Calculated properties

* Pb4SnSe2Te3 (Imm2), (010) surface plane, 12.6 Å slab: HISS VBM depth below vacuum 4.78 eV
* In2GaAlO6 (R-3): r2SCAN meta-GGA volume per atom 10.5 Å³/atom
* Ni6Zn8Ga (R-3): r²SCAN+rVV10 formation energy per atom -0.14 eV/atom
* Pt4In (Imma): HISS theoretical E_g 0.00 eV
* La8Sn5P (I-4): r2SCAN meta-GGA unit-cell edge length a 9.693 Å, unit-cell parameter c 9.764 Å
* Cu4Cd2Si2Te5S3 (P1): r2SCAN meta-GGA volume per atom 24.5 Å³/atom
* monoclinic InVO4 (C2/m): PBEsol+DMFT largest persistent d-electron local moment in the paramagnet 0.053 Bohr magnetons, largest instantaneous d-electron local moment 1.479 Bohr magnetons
* Ru4RhAl5, (110)-oriented slab, thickness ≈ 9 Å, indexed as {310} in the underlying cubic cell, In substituted for the outermost Al: optB88-vdW E_vac − E_F 4.38 eV
* LaPdGa2Si (Imm2), (100) surface plane, 4.2 Å slab: HSE06 hybrid DFT electronic density of states near the Fermi level (within about 0.2 eV) 0.371 states/eV per atom
* Pb7Bi4Se13 (P-1), neutral selenium antisite on the bismuth site (Se_Bi) (site 1 of 2), supercell of 48 atoms: HSE06 hybrid DFT (remark: doubtful) cell spin magnetic moment 0.000 Bohr magnetons, maximum local spin moment 0.000 Bohr magnetons
* Au9Ag2Sn (P4/mmm), neutral carbon at an interstitial site (C_i), 24-site supercell, all Δμ = 0 relative to the elemental phases: MACE-MPA-0 (machine-learned potential) defect formation energy 3.98 eV
* TiNbMoAl5 (P4/mmm), neutral aluminum antisite on the molybdenum site (Al_Mo), 32-site supercell, all Δμ = 0 relative to the elemental phases: PET-OMAD-S (machine-learned potential) defect formation energy -0.97 eV